ordered Hf0.75Zr0.25C (No. 221), constrained to the Hf3TaC4 lattice
functional: PBEsol
N(E) within ~0.2 eV of E_F: 0.127 states/eV per atom
G_VRH: 205.4 GPa
Hill Young's modulus E_H: 500.3 GPa
elastic stiffness constant C11: 635.8 GPa
elastic stiffness constant C12: 125.0 GPa
elastic stiffness constant C44: 177.5 GPa